Calculated properties

gas-phase reaction P(OEt)3 + NH3 → P(NH2)(OEt)2 + EtOH by ωB97M(2)//PBE0-D3(BJ) (remark: not checked against measurements; the barrier from the reactants' complex may be much higher) => ΔH^‡ at 298 K for one step, referenced to isolated reactants 209.5 kJ mol⁻¹
adsorbed NH2 on the (110) surface of molybdenum, slab cell with a surface area of 1.12 nm² by rev-vdW-DF2 => work function at a coverage of 7.1 per nm² 2.97 eV, adsorbate Bader charge, averaged over the adlayer, at 7.1 adsorbates/nm² -0.55 e, work function at a coverage of 8.0 per nm² 2.81 eV, adsorbate Bader charge, averaged over the adlayer, at 8.0 adsorbates/nm² -0.55 e, work function at a coverage of 8.9 per nm² 2.70 eV, adsorbate Bader charge, averaged over the adlayer, at 8.9 adsorbates/nm² -0.55 e
fluorine-terminated MgO(111) slab with 13.1 bridging F per nm², modified by substituting 2 F for each of 4.4 O atoms per nm², 0.92 nm² slab cell by r²SCAN+rVV10 (remark: a rebuilt layer, which a real surface needn't reach) => average Bader atomic charge before the modification, for lifted surface Mg bonded to 2 of the added F 1.76 e, average Bader atomic charge after the modification, for lifted surface Mg bonded to 2 of the added F 1.79 e, mean length of the intact back bonds to F before the modification (lifted surface Mg bonded to 2 F of the added atoms) 1.964 Å, mean length of the intact back bonds to F after the modification (lifted surface Mg bonded to 2 F of the added atoms) 2.014 Å
gas-phase ion-pair formation e⁻ + tmeda → (CH3)2NCHCH2N(CH3)2⁺ + H⁻ + e⁻, parent molecule: tetramethylethylenediamine by r²SCAN-D4//ωB97X-D3(BJ) (remark: not checked against measurements) => thermochemical threshold at 0 K 8.13 eV
amorphous In-Ga-O with In:Ga = 1:2, O atom (neighbours Ga at 1.82 Å (which has 4 O), In at 2.13 Å (5 O), In at 2.15 Å (6 O)), quenched sample no. 2, free of defects by r²SCAN ΔSCF (remark: not checked against measurements; a learned potential made the glass) => O 1s XPS binding energy shift vs. the mean over O atoms in the defect-free film -0.18 eV
initially bare wurtzite ZnO(10-10), after adsorbing 1.5 HCl per nm², reaction HCl(g) → HCl(surface, split or whole), 1.34 nm² cell by HSE06//r²SCAN+rVV10 (remark: not checked against measurements) => cumulative average reaction energy up to this coverage, starting from zero -2.18 eV, average reaction energy from 0.7 per nm² to this coverage -2.36 eV
wurtzite AlN with Zn on 25% of the cation sites and Sn on 25% of the cation sites, stress-free, one quasi-random Al24Zn12Sn12N48 cell, single domain by PBEsol (remark: not checked against measurements; the gap is narrow, which makes responses unsure) => piezoelectric tensor component e33 1.34 C/m2, piezoelectric tensor component e31 -0.59 C/m2, piezoelectric tensor component e15 -0.40 C/m2, e31,f piezoelectric coefficient of a substrate-clamped film -1.02 C/m2
bare Pt(111), reaction MoO2Cl2 → MoO2Cl* + Cl* at a full inhibitor layer of butanethiol (bound by BuSH → C4H9S* + ½ H2; 5.4 per nm²), 1.67 nm² cell, gas at 10 Pa by transition-state theory on r²SCAN+rVV10 (remark: not checked against measurements; from a constrained structure, not a true saddle; the product can fall back, so it assumes a further step that takes 1 s; the top may be a constrained point on the way into the layer; with estimated vibrations) => log10 of the site-normalised net rate (s⁻¹) at 250 °C, parallel reactions not considered -19.8, log10 of the site-normalised net rate (s⁻¹) at 400 °C, parallel reactions not considered -18.3, log10 of the site-normalised net rate (s⁻¹) at 550 °C, parallel reactions not considered -17.3
gallium phosphide GaP, Vac_P, charge -1, atom: Ga with 3 P at 2.38 to 2.58 Å and 1 Ga at 2.77 Å, 2.0 Å from the defect by r2SCAN (remark: the vacancy's electrons may be shared out unevenly) => net Bader charge on Ga in the ground state 0.55 e, change in Ga Bader charge relative to the perfect crystal -0.25 e
indium arsenide InAs, Cr_In by HSE06 => shortest Cr–As bond length, q = +1 2.47 angstrom, off-centre displacement of the Cr atom at charge +1 0.09 angstrom, shortest Cr–As bond length, q = 0 2.49 angstrom, off-centre displacement of the Cr atom at charge 0 0.03 angstrom
a-Al2O3 with a surface OH coverage of 7.2 per nm², reaction pyrrole → NC4H4* + H* (by N-H scission), in-plane cell area 1.11 nm² by rev-vdW-DF2//r²SCAN+rVV10 (remark: r2SCAN+rVV10 missed its lab check on barriers; includes a surface proton's move; one patch of a glass that a learned potential made; the slab has a lower form) => activation energy from the adsorbed state 1.42 eV
rutile-type TiO2, (111)-oriented film, pseudomorphic on MoO2, C2/c symmetry, axes of the ideal rutile cell with a ≤ b by PBEsol (remark: the same calculation in PBEsol on the r2SCAN+rVV10 structure missed its lab check) => a-axis high-frequency permittivity ε_∞ 6.38, ε_∞ along b 6.38, optical-frequency dielectric constant for E ∥ c 8.19
clean W(110) surface, reaction [C2H3O2]* + Zr(NMe2)4 → NMe2* + [C2H3O2]Zr(NMe2)3* (Zr(NMe2)4 = tetrakis(dimethylamido)zirconium) at a full inhibitor layer of acetic acid (bound by AcOH → C2H3O2* + ½ H2; 7.4 per nm²), less one molecule per cell,, 1.48 nm² supercell, gas pressure 10 Pa by transition-state theory on rev-vdW-DF2//r²SCAN+rVV10 (remark: not checked against measurements; from a constrained structure, not a true saddle; the final products' energy is unknown; with estimated vibrations) => log10 of the site-normalised net rate (s⁻¹) at 150 °C, parallel reactions not considered -63.9, log10 of the site-normalised net rate (s⁻¹) at 250 °C, parallel reactions not considered -53.0, log10 of the site-normalised net rate (s⁻¹) at 350 °C, parallel reactions not considered -45.6
Pd-Pb compound PdPb2 [I4/mcm], r2SCAN lattice parameters and atomic positions by r²SCAN + SOC + Boltzmann transport with a constant mean free path (remark: the same calculation in r2SCAN missed its lab check) => 1/(e·abs(mean R_H)) at 295 K 9.76 ×10²² cm⁻³, Hall-effect mobility at 295 K per nm of carrier mean free path 0.448 cm² V⁻¹ s⁻¹
Si substituting for Al at the coincidence interface of NiAl(110) with Ta-terminated WC-type TaN(0001), 1.51 nm² of interface per solute atom, surface cell ratio 13:20, relative rotation 16.1°, residual TaN strain 1.5% / -0.6% by RPBE (remark: the same calculation in r2SCAN missed its lab check; an idealized interface, with no sites tried inside the TaN; the conductor would break within itself first) => change in ideal work of separation per segregant atom, Rice-Wang thermodynamic model, segregant on the TaN fracture surface (negative if embrittling) 1.83 eV
non-crystalline In–Ga–Zn oxide with [In]:[Ga]:[Zn] = 2:1:1, O atom (of a hydroxyl; neighbours Ga at 1.89 Å (which has 4 O), Zn at 2.04 Å (5 O); H at 1.005 Å; 1.0 Å from the defect) at interstitial H (charge +1; as a hydroxyl; nearest metals Zn at 2.3 Å, Ga at 2.4 Å, Zn at 2.9 Å, Zn at 3.0 Å and In at 3.0 Å), broadening width 1 eV, energies corrected to reproduce the experimental peak in ZnO by r²SCAN with half a core hole (remark: such values missed their lab check; a learned potential made the glass; the structure isn't a minimum in HSE06) => O K-edge absorption onset at a cross section of 0.25 Mb 533.57 eV, O K-edge XAS intensity-weighted average energy (IWAE, 528–548 eV) 540.39 eV, O K-edge XAS peak position (1st of 2 peaks) 535.7 eV, E_peak (O K-edge XAS, 2nd of 2 peaks) 541.0 eV
non-crystalline In–Ga–Zn oxide with [In]:[Ga]:[Zn] = 1:2:1, O atom (bonded to 1 In, 1 Ga and 1 Zn; to 2 In, 1 Ga and 1 Zn without the defect; 3.72 Å from the defect) at an O vacancy holding one H (charge +1; as H on metal; the missing O was bonded to 1 In and 2 Ga; nearest metals Ga at 1.9 Å, In at 2.0 Å, Ga at 2.9 Å, In at 3.1 Å and Zn at 3.3 Å) by r2SCAN (remark: such values missed their lab check; a learned potential made the glass; includes a lasting rearrangement of the glass; the sign means little, as η is near 1) => ¹⁷O NMR quadrupolar coupling parameter C_Q 2.57 MHz, quadrupolar asymmetry parameter η_Q 0.95
an N vacancy near the interface of pseudomorphic Al0.25Ga0.75N on GaN(0001), 6.1 Å into the Al0.25Ga0.75N from interface 1, the Ga face, (0001), of GaN against Al0.25Ga0.75N, at a site bonded to 1 Al + 3 Ga by TASK (remark: one site in one model; the same calculation in HSE06 missed its lab check) => effective correlation energy U_eff at charge state +2 -0.18 eV, effective correlation energy U_eff at charge state +1 2.88 eV, effective correlation energy U_eff at charge state 0 0.16 eV
gaseous Zn(MeCp)2⁻, doublet, rearranged, anion of: bis(methylcyclopentadienyl)zinc by ωB97X-D3(BJ) => Hirshfeld charge of the zinc atom 0.27 e, Hirshfeld spin density on Zn 0.66
gaseous Mo(NtBu)2H2⁻, doublet, anion of: bis(tert-butylimido)dihydridomolybdenum by ωB97X-D3(BJ) => distance from central Mo to ligand N 1.767 angstrom, distance from central Mo to ligand H 1.748 angstrom, H–Mo–H angle 92 degrees, H–Mo–N angle 109 degrees, N–Mo–N angle 124 degrees
cyclo[C(CH2CH3)(SiCl3)CHCHCHCH]* on Ni/Si-terminated NiSi(111) by detailed balance with unit sticking on optB88-vdW//rev-vdW-DF2 (remark: the same calculation in rev-vdW-DF2 missed its lab check on binding energies) => log10 of the thermal desorption rate constant k_des in s⁻¹ at 200 °C 1.8, log10 of the thermal desorption rate constant k_des in s⁻¹ at 300 °C 5.0, log10 of the thermal desorption rate constant k_des in s⁻¹ at 400 °C 7.2
the gas-phase reaction Ge(NMe2)4 → GeH(NMe2)3 + MeN=CH2 by r²SCAN-D4//PBE0-D3(BJ) (remark: not checked against measurements) => Δ‡H at 298 K (one step) 281.5 kJ mol⁻¹
gas-phase oxidative addition of HCl to Co(CO)2(NO) to form CoHCl(CO)2(NO) by ωB97X-D3(BJ) (remark: spin-contaminated; the path may end in a higher isomer of the product) => S(products) − S(reactants) at 298 K and 1 bar -145.7 J/(mol K), zero-point energy difference (products minus reactants) 8.7 kJ mol⁻¹
YF3(010), reaction Y(NMe2)* + F* + HNMe2(g) → Y(NMe2)2* + HF(g) at a top Y atom (originally bonded to 8 F), 1.66 nm² cell by rev-vdW-DF2//r²SCAN+rVV10 (remark: not checked against measurements; a state may be metastable) => ΔE_rxn for the ligand-uptake step 1.51 eV